ZnAlBS4 (I-4) was studied in r2SCAN+D4, where its relative permittivity εr (electronic contribution, averaged over directions) equals 5.151, its orientationally averaged refractive index in the long-wavelength limit equals 2.269 and its signed birefringence (nε − nω) equals 0.007. Mg4N6NbTa (C2, no. 5) was studied in r2SCAN+D3(BJ)-ATM, where its relative permittivity εr (electronic contribution, averaged over directions) equals 7.827 and its orientationally averaged refractive index in the long-wavelength limit equals 2.798. In3LaN6Sc2 (P3m1, no. 156) was studied in PBEsol (remark: doubtful), where its relative permittivity εr (electronic contribution, averaged over directions) equals 10.49, its isotropic average of the lattice thermal conductivity tensor at 300 K equals 4.012 W/(m K), its phonon thermal conductivity κph in the plane normal to c at 300 K equals 4.263 W/(m K), its c-axis lattice thermal conductivity at 300 K equals 3.510 W/(m K), its average κL at 300 K (isotopically pure) equals 4.014 W/(m K) and its orientationally averaged refractive index in the long-wavelength limit equals 3.239. Ge3O14SiY4 (Pm, no. 6) was studied in SOGGA11, where its relative permittivity εr (electronic contribution, averaged over directions) equals 3.290 and its orientationally averaged refractive index in the long-wavelength limit equals 1.814. Sr2SeH2 (I4/mmm) was studied in LDA, where its relative permittivity εr (electronic contribution, averaged over directions) equals 5.240, its orientationally averaged refractive index in the long-wavelength limit equals 2.289 and its signed birefringence (nε − nω) equals 0.018. Within PBEsol, NaS2Sc (R-3m, no. 166) (remark: doubtful) is found to have a relative permittivity εr (electronic contribution, averaged over directions) of 5.726 and an orientationally averaged refractive index in the long-wavelength limit of 2.393. Hf3O8Sn (P2, no. 3) was studied in r2SCAN+D3(BJ)-ATM, where its relative permittivity εr (electronic contribution, averaged over directions) equals 4.316 and its orientationally averaged refractive index in the long-wavelength limit equals 2.078. Within PBEsol, RbKNa2Se2 (P4mm) is found to have a relative permittivity εr (electronic contribution, averaged over directions) of 3.990, an orientationally averaged refractive index in the long-wavelength limit of 1.998 and a signed birefringence (nε − nω) of -0.009.